DFT results

According to SevenNet-0 (machine-learned potential), PtNiRuTa (space group Pmmm) (remark: without LO-TO splitting) has a highest-frequency Γ mode without LO–TO splitting of 209 cm⁻¹.